Simulation summary

Crystal, Space group, Case, Functional, Remark, Result
rhombohedral elemental antimony, No. 166, -, optB88-vdW, -, density of states within about 0.4 eV of the Fermi level 0.157 states/eV per atom
Cd4HgO5, No. 12, "substitutional N on the O site (NO) (next to 6 Cd), 1 in every 15 substituted", r2SCAN+D3(BJ)-ATM, -, density of states within about 0.4 eV of the Fermi level 0.296 states/eV per atom
IrSn2, No. 225, "substitutional Ge on the Sn site (GeSn), 3.12% Ge doping", DFT-PBEsol, doubtful, density of states within about 0.4 eV of the Fermi level 0.470 states/eV per atom
MoFeRhNi, No. 119, "neutral Mo on the Ni site (MoNi), periodic cell with 36 atoms", DFT-r2SCAN, -, density of states within about 0.4 eV of the Fermi level 0.711 states/eV per atom; spin polarisation near the Fermi level -14.22 %; net spin moment of the cell 23.29 μB; largest spin moment on one atom 2.876 μB
SrY2Al9, No. 166, "substitutional Zr on the Sr site (ZrSr), 1 in every 4 substituted", r2SCAN+SOC, -, density of states within about 0.4 eV of the Fermi level 0.439 states/eV per atom
khatyrkite (Al2Cu), -, "substitutional Ir on the Cu site (IrCu), 25% Ir doping", DFT-HSE06, -, density of states within about 0.4 eV of the Fermi level 0.332 states/eV per atom
FePtNi2, I4/mmm, -, DFT-HSE06, -, density of states within about 0.4 eV of the Fermi level 0.308 states/eV per atom; spin polarisation near the Fermi level -35.13 %; largest spin moment on one atom 3.537 μB
SrCa2YPt, No. 123, "neutral Ca on the Y site (CaY), periodic cell with 30 atoms", DFT-HSE06, -, density of states within about 0.4 eV of the Fermi level 0.643 states/eV per atom
TiNbCo2Al2, No. 6, -, DFT-r2SCAN, -, density of states within about 0.4 eV of the Fermi level 0.621 states/eV per atom
Hf5TaC4N2, No. 164, "substitutional Zr on the Hf site (ZrHf) (site 3 of 3), 1 in every 15 substituted", DFT-r2SCAN, -, density of states within about 0.4 eV of the Fermi level 0.178 states/eV per atom
niobium subcarbide, No. 164, "substitutional Ge on the C site (GeC), 1 in every 9 substituted", DFT-r2SCAN, -, density of states within about 0.4 eV of the Fermi level 0.477 states/eV per atom
RuFeRhGa, No. 216, -, DFT-PBEsol, -, density of states within about 0.4 eV of the Fermi level 0.642 states/eV per atom; spin polarisation near the Fermi level 39.99 %; largest spin moment on one atom 3.089 μB
Rb2KPdF6, I4/m, "neutral F vacancy (2-fold site), 30-atom cell", DFT-PBEsol, -, density of states within about 0.4 eV of the Fermi level 0.247 states/eV per atom
Y6As2SbBi3, No. 2, -, DFT (LDA), -, density of states within about 0.4 eV of the Fermi level 0.188 states/eV per atom
Ta3W3S6SbTe5, Cm, far pair, HSE06+D3(BJ), -, density of states within about 0.4 eV of the Fermi level 0.378 states/eV per atom
TaNb9C5, P3m1, "Si substituting for C (site 5 of 5), 20% Si", optB88-vdW, -, density of states within about 0.4 eV of the Fermi level 0.563 states/eV per atom
Ca3Zn2Ga9, No. 12, "substitutional Hg on the Ga site (HgGa) (12-fold site), 1 in every 18 substituted", SCAN+rVV10, -, density of states within about 0.4 eV of the Fermi level 0.315 states/eV per atom
Ca2MgRh4As3, No. 115, -, DFT-HSE06, -, density of states within about 0.4 eV of the Fermi level 0.392 states/eV per atom
V4AuC2S, No. 187, -, DFT-r2SCAN, -, density of states within about 0.4 eV of the Fermi level 0.633 states/eV per atom
AuAg6In2, No. 12, "neutral Ag on the In site (AgIn), periodic cell with 36 atoms", DFT-r2SCAN, -, density of states within about 0.4 eV of the Fermi level 0.271 states/eV per atom
CaYCu2Ge2, No. 164, "neutral Y on the Cu site (YCu), periodic cell with 24 atoms", r2SCAN+SOC, -, density of states within about 0.4 eV of the Fermi level 0.342 states/eV per atom
PdAu4Al, No. 38, "substitutional Pt on the Pd site (PtPd), 1 in every 6 substituted", r2SCAN-L, -, density of states within about 0.4 eV of the Fermi level 0.330 states/eV per atom
Sc2AsTe, No. 166, "substitutional Br on the Te site (BrTe), 1 in every 7 substituted", r2SCAN+SOC, -, density of states within about 0.4 eV of the Fermi level 0.474 states/eV per atom
La4PdRh3, No. 8, -, DFT-PBEsol, -, density of states within about 0.4 eV of the Fermi level 0.490 states/eV per atom; shear modulus (Hill average) 20.06 GPa; Young's modulus (Hill average) 55.77 GPa; highest zone-centre vibration of the computed cell 144.8 cm⁻¹; energy of mixing from LaRh and LaPd in the Cmcm structure -14.77 meV/atom; Poisson's ratio (Hill average) 0.390
IrSn, No. 164, "substitutional Pb on the Ir site (PbIr), 1 in every 18 substituted", DFT-HSE06, -, density of states within about 0.4 eV of the Fermi level 0.322 states/eV per atom
W2V2S5Se3, No. 156, "neutral vanadium vacancy defect (Va_V) (next to 6 S), periodic cell with 36 atoms", r2SCAN+D3(BJ), -, density of states within about 0.4 eV of the Fermi level 0.169 states/eV per atom; largest spin moment on one atom 0.978 μB
L12 Pt3In, -, "substitutional Bi on the Pt site (BiPt), 16.7% Bi doping", DFT-HSE06, -, density of states within about 0.4 eV of the Fermi level 0.304 states/eV per atom
HfRu3C, No. 221, "substitutional B on the C site (BC), 1 in every 8 substituted", DFT-PBEsol, -, density of states within about 0.4 eV of the Fermi level 0.326 states/eV per atom
Sr2Ir3O8, C2/m, "S substituting for O (site 3 of 3), 1 in 16", vdW-DF-cx, -, density of states within about 0.4 eV of the Fermi level 0.509 states/eV per atom; net spin moment of the cell 0.006 μB; largest spin moment on one atom 0.002 μB
NbV4B6, No. 65, -, DFT-HSE06, -, density of states within about 0.4 eV of the Fermi level 0.268 states/eV per atom
Y6Sb2AsTe3, No. 2, "neutral Te vacancy defect (VTe) (site 2 of 2), periodic cell with 36 atoms", DFT-HSE06, -, density of states within about 0.4 eV of the Fermi level 0.336 states/eV per atom
cubic titanium trialuminide, -, "substitutional Cr on the Ti site (CrTi), 1 in every 8 substituted", DFT-PBEsol, -, density of states within about 0.4 eV of the Fermi level 0.552 states/eV per atom; spin polarisation near the Fermi level 4.35 %; net spin moment of the cell 3.136 μB; largest spin moment on one atom 2.559 μB